{"formula": "tetragonal (P42/nmc) ZrO2", "case": "clamped to the polar phase's (001) plane at -3% biaxial strain, in its own lowest orientation", "xc": "r2SCAN+rVV10", "average effective coordination number of Zr": 6.6, "average length of bonds to Zr [Å]": 2.139, "average effective coordination number of O": 3.3, "average length of bonds to O [Å]": 2.139}
{"formula": "TiO2:Zr (rutile, 1 Zr_Ti in 8 f.u.)", "case": "(101) film clamped to the lattice of MoO2, space group P1", "xc": "r2SCAN+rVV10", "remark": "not checked against measurements; for one orientation of the dopants", "effective CN of Zr atoms": 6, "largest zirconium shift from the ideal position [Å]": 0.03, "largest oxygen shift from the ideal position [Å]": 0.15}
{"formula": "rock salt GaN with Zr on 12.5% of the cation sites and compensating vacancies on 4.17% of the cation sites", "case": "stress-free, one quasi-random Ga40Zr6N48 cell", "xc": "r2SCAN+rVV10", "average effective coordination number of Zr": 5.8, "average length of bonds to Zr [Å]": 2.184, "average effective coordination number of Ga": 5.7, "average length of bonds to Ga [Å]": 2.104, "average effective coordination number of N": 5.5, "average length of bonds to N [Å]": 2.116}
{"formula": "m-ZrO2 (space group P21/c) with uncompensated oxygen vacancies at 3.12% of oxygen sites", "case": "clamped to the polar phase's (001) plane at -2% biaxial strain, in its own lowest orientation, Zr32O62 cell", "xc": "r2SCAN+rVV10", "average effective coordination number of Zr": 6.5, "average length of bonds to Zr [Å]": 2.123, "average effective coordination number of O": 3.4, "average length of bonds to O [Å]": 2.122}
{"formula": "orthorhombic Pca2_1 HfO2:Zr with Zr on 25% of cation sites and the dopants put into adjacent cation planes in turn, the planes normal to the polar phase's c axis", "case": "stress-free, Hf24Zr8O64 cell", "xc": "r2SCAN+rVV10", "average effective coordination number of Zr": 6.8, "average length of bonds to Zr [Å]": 2.145, "average effective coordination number of Hf": 6.8, "average length of bonds to Hf [Å]": 2.133, "average effective coordination number of O": 3.4, "average length of bonds to O [Å]": 2.134}
{"formula": "TiO2:Zr (rutile, 1 Zr_Ti in 8 f.u.)", "case": "(110) film clamped to the lattice of IrO2, space group P1", "xc": "r2SCAN+rVV10", "remark": "not checked against measurements; for one orientation of the dopants", "effective CN of Zr atoms": 5.7, "largest zirconium shift from the ideal position [Å]": 0.18, "largest oxygen shift from the ideal position [Å]": 0.18}
{"formula": "monoclinic (P21/c) ZrO2 with N on 3.12% of the anion sites and compensating vacancies on 1.56% of the O sites", "case": "clamped to the polar phase's (001) plane at 0% biaxial strain, in its own lowest orientation, Zr32O61N2 cell", "xc": "r2SCAN+rVV10", "average effective coordination number of Zr": 6.6, "average length of bonds to Zr [Å]": 2.140, "average effective coordination number of N": 3.8, "average length of bonds to N [Å]": 2.138, "average effective coordination number of O": 3.4, "average length of bonds to O [Å]": 2.140}
{"formula": "perovskite-type SrTiO3 in which zirconium replaces 2 of the titanium atoms in 8 formula units", "case": "one quasi-random cell, stress-free, space group Cc", "xc": "r2SCAN+rVV10", "remark": "not checked against measurements", "effective CN of Zr atoms": 6, "largest zirconium shift from the ideal position [Å]": 0.03, "mean Ti–X distance (X = bonded atom) [Å]": 1.949, "shortest Ti bond length [Å]": 1.843, "effective CN of Ti atoms": 5.6, "largest titanium shift from the ideal position [Å]": 0.15}
{"formula": "Zr-doped o-HfO2 (Pca2₁) at 75% of the cation sites, with the dopants layered in successive adjacent cation planes perpendicular to b", "case": "stress-free, Zr24Hf8O64 cell", "xc": "r2SCAN+rVV10", "average effective coordination number of Zr": 6.8, "average length of bonds to Zr [Å]": 2.146, "average effective coordination number of Hf": 6.8, "average length of bonds to Hf [Å]": 2.134, "average effective coordination number of O": 3.4, "average length of bonds to O [Å]": 2.142}
{"formula": "polar orthorhombic (Pca21) ZrO2 with N on 3.12% of the anion sites and F on 3.12% of the anion sites", "case": "stress-free, Zr32O60N2F2 cell", "xc": "r2SCAN+rVV10", "average effective coordination number of Zr": 6.7, "average length of bonds to Zr [Å]": 2.149, "average effective coordination number of O": 3.4, "average length of bonds to O [Å]": 2.146, "average effective coordination number of N": 3.9, "average length of bonds to N [Å]": 2.120}
{"formula": "perovskite phase of BaZrO3", "case": "(001) film at +1% biaxial strain, space group Fmmm", "xc": "r2SCAN+rVV10", "remark": "not checked against measurements; its symmetry isn't settled", "effective CN of Zr atoms": 6, "largest zirconium shift from the ideal position [Å]": 0.00, "largest oxygen shift from the ideal position [Å]": 0.10}
{"formula": "monoclinic (P21/c) HfO2 with Zr on 50% of the cation sites", "case": "stress-free, one quasi-random Hf16Zr16O64 cell", "xc": "r2SCAN+rVV10", "average effective coordination number of Zr": 6.7, "average length of bonds to Zr [Å]": 2.140, "average effective coordination number of Hf": 6.7, "average length of bonds to Hf [Å]": 2.129, "average effective coordination number of O": 3.4, "average length of bonds to O [Å]": 2.135}
{"formula": "perovskite SrTiO3 with 1 Zr for Ti in 4 formula units", "case": "(001) film at -3% biaxial strain, space group P4", "xc": "r2SCAN+rVV10", "remark": "not checked against measurements; for one orientation of the dopants", "effective CN of Zr atoms": 5.9, "largest zirconium shift from the ideal position [Å]": 0.04, "mean Ti–X distance (X = bonded atom) [Å]": 1.926, "shortest Ti bond length [Å]": 1.842, "effective CN of Ti atoms": 5.6, "largest titanium shift from the ideal position [Å]": 0.18}
{"formula": "anion-doped polar o-ZrO2 with 3.12% of the anion sites occupied by N and 1.56% of the O sites vacant as charge compensation", "case": "stress-free, Zr32O61N2 cell", "xc": "r2SCAN+rVV10", "average effective coordination number of Zr": 6.7, "average length of bonds to Zr [Å]": 2.146, "average effective coordination number of O": 3.4, "average length of bonds to O [Å]": 2.146, "average effective coordination number of N": 3.8, "average length of bonds to N [Å]": 2.137}
{"formula": "tetragonal (P42/nmc) HfO2 with Zr on 25% of the cation sites", "case": "stress-free, one quasi-random Hf24Zr8O64 cell", "xc": "r2SCAN+rVV10", "average effective coordination number of Zr": 6.7, "average length of bonds to Zr [Å]": 2.152, "average effective coordination number of Hf": 6.6, "average length of bonds to Hf [Å]": 2.140, "average effective coordination number of O": 3.3, "average length of bonds to O [Å]": 2.143}
{"formula": "Zr-substituted anatase TiO2 (1 Zr on Ti sites per 8 formula units)", "case": "(001) film at +2% biaxial strain, space group P2", "xc": "r2SCAN+rVV10", "remark": "not checked against measurements", "effective CN of Zr atoms": 6, "largest zirconium shift from the ideal position [Å]": 0.02, "largest oxygen shift from the ideal position [Å]": 0.14}